First-principles data

Formula & Symmetry & Theory & Isochoric specific heat at 298 K [J/(g K)] \\
\hline
La$_2$SrSe$_4$ & Fd-3m & r2SCAN+rVV10 & 0.249 \\
SnTb2S5 & #55 & r2SCAN & 0.307 \\
Ho2SiO4S & Pbcm & r2SCAN & 0.327 \\
Ba3AlP3 & Cmce & r2SCAN+rVV10 & 0.306 \\
BaAs$_2$O$_6$ & P-31m & r2SCAN & 0.414 \\
In$_2$ZnTeSe$_3$ & P1 & r2SCAN+rVV10 & 0.254 \\
Ga$_2$ZnGeN$_4$ & I-42m & r2SCAN & 0.420 \\
BiI2Br & C2/m & r2SCAN+rVV10 & 0.181 \\
monoclinic LiYO2 & P21/c & r2SCAN & 0.610 \\
monoclinic Li$_6$PS$_5$I & - & r2SCAN & 0.767 \\
2H-ZnS & - & r2SCAN & 0.462 \\
HfSi$_2$O$_6$ & C2/c & r2SCAN & 0.435 \\
InO$_2$H & Pmn2$_1$ & r2SCAN & 0.418 \\
ScSbS$_3$ & P2$_1$/m & r2SCAN+rVV10 & 0.435 \\
ScAuO$_2$ & R-3m & r2SCAN & 0.292 \\
ZnSnSbP & Cc & r2SCAN+rVV10 & 0.275 \\
Ti2VO4 & Fdd2 & r2SCAN+U & 0.633 \\
Mg$_2$Na$_2$AsP & P4mm & r2SCAN & 0.690 \\
low-temperature Li$_3$AsO$_4$ & - & r2SCAN & 0.867 \\
Al3CrO6 & Pc & r2SCAN+U & 0.707 \\
In$_2$BeS$_4$ & I-42m & r2SCAN & 0.411 \\
α-LaB$_3$O$_6$ & - & r2SCAN & 0.533 \\
Mn$_2$Sr$_2$BaSi$_4$O$_{14}$ & C2 & r2SCAN+U & 0.524 \\
CuLaBaTe$_3$ & P2$_1$/m & r2SCAN+rVV10 & 0.203 \\
Ga$_4$CaO$_7$ & C2/c & r2SCAN & 0.517 \\
CaTi$_4$As$_6$O$_{24}$ & R-3 & r2SCAN & 0.585 \\
Cd$_4$Te$_2$SeS & I-42m & r2SCAN+rVV10 & 0.235 \\
CuZn2InSe4 & I-42m & r2SCAN & 0.304 \\
MoMnTeO$_6$ & P2$_1$2$_1$2 & r2SCAN+U+rVV10 & 0.459 \\
InScTe$_3$ & Cmc2$_1$ & r2SCAN+rVV10 & 0.222 \\
Mo$_3$FeS$_4$ & P-1 & r2SCAN & 0.371 \\
Na2HPO4·H2O & P-1 & r2SCAN & 1.01 \\